First-principles data

Formula & Symmetry & System & Method & Remark & Result & experiment \\
\hline
Ag$_{2}$Mg$_{2}$Li & Cmcm, No. 63 & - & r²SCAN & - & volume per atom 18 Å³ per atom & - \\
Y$_{4}$Te$_{3}$Se$_{2}$S$_{2}$ & C2/m, No. 12 & - & HSE06 & - & calculated energy gap 2.1 eV & - \\
WBa$_{3}$O$_{6}$ & Fm$\bar{3}$m, No. 225 & - & r²SCANh & - & ε$_{∞}$ 4.01; lowest optical phonon frequency at Γ -173 cm^-1; highest Γ-point phonon frequency including LO–TO splitting 865 cm^-1 & - \\
ZnPt$_{3}$Hf$_{2}$ & P4mm, No. 99 & - & r²SCAN & - & crystallographic density D$_{x}$ 16.36 g/cm^3; energy above the convex hull of competing phases 21 meV atom⁻¹; crystal binding energy relative to isolated atoms 6.25 eV atom⁻¹; electronic density of states at the Fermi level N(E$_{F}$) 0.30 per eV per atom & - \\
Bi2SeS2 & R-3m & - & AMSET without the carriers' screening of phonons (r²SCAN's bands fitted to HSE06's, with spin-orbit coupling) & - & polar optical phonon (POP) fraction of intrinsic electron scattering at room temperature 98 %; n-type power factor anisotropy at room temperature (AMSET, best-axis peak over worst-axis value at the same doping) 8.7; n-type PF_max at room temperature (AMSET, best axis) 4.5 μW/(cm K²); electron conductivity σ$_{n}$ at room temperature (10¹⁹ electrons/cm³, AMSET) 230 S/cm; electron mobility at n = 10¹⁹ cm⁻³ and 300 K (AMSET) 143 cm² V⁻¹ s⁻¹ & - \\
CrIrO4 & Cmmm & - & r²SCAN+DMFT at 600 K & - & resistivity change with the assumed scattering rate scaled by 0.1 57 % & - \\
calcium-ferrite-type Ga$_{2}$CaO$_{4}$ & - & gap: HSE06, wavelength: 589, thickness: 500 & an independent-particle absorption spectrum (r²SCAN, shifted to HSE06's gap) & - & calculated absorption onset relative to the band gap 0.17 eV; index of refraction n for 589 nm light 1.93; birefringence Δn at 589 nm 0.026 & Ga2CaO4 (phase not stated): refractive index = 1.751 (at 589 nm, least principal value) \\
L21 GaCu$_{2}$Sc & - & - & r²SCAN with the coupling to phonons & - & γ (r2SCAN) 4.24 mJ/(mol K²) & - \\
TeSe$_{5}$ & C2, No. 5 & - & strained cells' levels (r²SCAN, without spin-orbit coupling) & - & deformation potential Ξ of the conduction band 3.8 eV & - \\
Ca4Ta6O19 & I23 & - & r²SCAN+rVV10 & - & crystallographic density D$_{x}$ 6.56 g/cm^3; energy above the convex hull of competing phases 127 meV atom⁻¹; crystal binding energy relative to isolated atoms 7.09 eV atom⁻¹ & - \\
BeCu$_{4}$Lu & R3m, No. 160 & - & r²SCAN & - & crystallographic density D$_{x}$ 9.27 g/cm^3; energy above the convex hull of competing phases 13 meV atom⁻¹; crystal binding energy relative to isolated atoms 4.15 eV atom⁻¹; electronic density of states at the Fermi level N(E$_{F}$) 0.39 per eV per atom & - \\
InTe$_{5}$ & Cm, No. 8 & (20$\bar{1}$) surface & r²SCAN+rVV10 & - & surface energy 0.3 J m-2 & - \\
Ce7O12 & R-3 & - & r²SCAN+rVV10 & - & compression modulus 150 GPa & - \\
Sn$_{5}$Ba & P6/mmm, No. 191 & - & r²SCAN & - & crystallographic density D$_{x}$ 6.66 g/cm^3; energy above the convex hull of competing phases 69 meV atom⁻¹; crystal binding energy relative to isolated atoms 3.34 eV atom⁻¹; electronic density of states at the Fermi level N(E$_{F}$) 0.48 per eV per atom & - \\
InRb$_{2}$Ge$_{4}$As$_{7}$ & Cm, No. 8 & - & HSE06 & - & calculated smallest valence-to-conduction band separation at the same k-point 0.09 eV & - \\
Co$_{5}$MnHf$_{2}$B$_{2}$ & P4/mbm, No. 127 & - & r²SCAN & - & crystallographic density D$_{x}$ 10.66 g/cm^3; energy above the convex hull of competing phases 0 meV atom⁻¹; crystal binding energy relative to isolated atoms 5.67 eV atom⁻¹; electronic density of states at the Fermi level N(E$_{F}$) 0.27 per eV per atom & - \\
CdTm$_{2}$Ge$_{2}$ & P4/mbm, No. 127 & (100) surface & r²SCAN & - & surface energy 1.2 J m-2 & - \\
SnCa$_{3}$H$_{2}$ & Cmcm, No. 63 & - & r²SCAN & - & magnetic moment per atom 0.0 μB per atom & - \\
Sr$_{2}$GeSe$_{4}$ & Ama2, No. 40 & - & r²SCAN+rVV10 & - & rigidity modulus 18 GPa; elastic modulus (E) 45 GPa & - \\
PdTeICl & P$\bar{1}$, No. 2 & temperature: 300 & HSE06+D3 & - & phonon thermal conductivity along c at room temperature from Boltzmann transport calculations with the HSE06 hybrid functional 1.40 W/(m K) & - \\
MgSn(BO3)2 & R-3 & (01-12) surface & r²SCAN & - & surface energy 1.1 J m-2 & - \\
ReW$_{2}$Ti & F$\bar{4}$3m, No. 216 & (210) surface & r²SCAN & - & surface energy 3.6 J m-2 & - \\
Cu$_{4}$MgNd & F$\bar{4}$3m, No. 216 & - & r²SCAN & 4f moments left out & magnetic moment per atom 0.0 μB per atom & - \\
Sr2As & R-3m & - & r²SCAN+rVV10 & the magnetic order is undecided & magnetic moment per atom 0.3 μB per atom & - \\